{"compound": "Ti3NbGa2", "space_group": "P4/mmm", "method": "DFT (r2SCAN)", "volume per atom [Å^3/atom]": 16.3}
{"compound": "ScMn₂Si₂", "space_group": "I4/mmm", "method": "DFT (r2SCAN)", "average Bader volume of Sc [Å^3]": 11.1, "average Bader volume of Mn [Å^3]": 12.8, "average Bader volume of Si [Å^3]": 18.3}
{"compound": "Ni3RuGe2", "space_group": "Pmc21", "system": "99Ru Mössbauer spectrum", "method": "DFT (r2SCAN)", "isomer shift (IS) at the Ru site relative to Ru metal [mm/s]": -0.60, "ruthenium nuclear quadrupole coupling e²Qq [mm/s]": -0.15, "principal EFG component Vzz at the Ru site [×10²¹ V/m²]": -1.98, "ηQ(Ru)": 0.93}
{"compound": "CsRb₄CuSb₂", "space_group": "R3̄m", "method": "r2SCAN+rVV10", "avg. Bader charge (Cs) [e]": 0.66, "avg. Bader charge (Rb) [e]": 0.70, "avg. Bader charge (Cu) [e]": -0.37, "avg. Bader charge (Sb) [e]": -1.55}
{"compound": "La₂CuPN", "space_group": "P2₁/m", "method": "DFT (r2SCAN)", "n(P 3p) per atom summed over filled states": 4.0, "band center ε_3p − EF of occupied P states [eV]": -3.08, "n(N 2p) per atom summed over filled states": 4.0, "band center ε_2p − EF of occupied N states [eV]": -3.36}
{"compound": "La₄IrAg₃", "space_group": "P4/mmm", "system": "193Ir Mössbauer spectrum", "method": "DFT (r2SCAN)", "isomer shift (IS) at the Ir site relative to Ir metal [mm/s]": 2.22}
{"compound": "Ag₄P₃Se₄", "space_group": "P1̄", "method": "DFT (r2SCAN)", "average electron effective mass [m_0]": 0.49}
{"compound": "ordered AlSb₀.₅P₀.₅", "space_group": "P4̄m2", "method": "r2SCAN with spin–orbit coupling", "SOC-corrected r2SCAN band gap [eV]": 0.78}
{"compound": "Ra₂GdNpO₆", "space_group": "Fm3̄m", "method": "r2SCAN+U", "n(Gd 5d) per atom summed over filled states": 1.3, "centroid of the occupied Gd 5d PDOS (E_VBM = 0) [eV]": -3.77, "n(Gd 4f) per atom summed over filled states": 7.1, "centroid of the occupied Gd 4f PDOS (E_VBM = 0) [eV]": -3.28, "n(Np 6d) per atom summed over filled states": 1.7, "centroid of the occupied Np 6d PDOS (E_VBM = 0) [eV]": -4.13}
{"compound": "Pb₃PuO₆", "space_group": "R3̄", "method": "r2SCAN+U", "opposite-spin valence band edge below the VBM [eV]": 0.32, "energy of the other spin channel's band edge above the conduction band minimum [eV]": 0.28}
{"compound": "C₁₅H₆CuN₇S", "space_group": "Pmn2₁", "method": "r2SCAN+rVV10", "average Bader volume of Cu [Å^3]": 13.2, "average Bader volume of C [Å^3]": 10.0, "average Bader volume of N [Å^3]": 19.2, "average Bader volume of H [Å^3]": 5.9, "average Bader volume of S [Å^3]": 27.5}
{"compound": "K₂Tl₃Br₅", "space_group": "C2/m", "method": "r2SCAN+rVV10", "average electron effective mass [m_0]": 1.00}